Q: What does revM06 give for substitutional vanadium on the Si site in hexagonal tungsten silicide (1 out of 18) (remark: doubtful)?
A: The total spin moment m_s of the cell is 0.500 Bohr magnetons and the maximum atom-resolved spin moment is 1.104 Bohr magnetons.

Task: estimate the DFT-r2SCAN result for a neutral V-on-Mg antisite (site 3 of 3) in Mg6VFeO8 (P4/mmm) (32-atom cell).
Answer: total spin moment m_s of the cell 16.55 Bohr magnetons and maximum atom-resolved spin moment 3.463 Bohr magnetons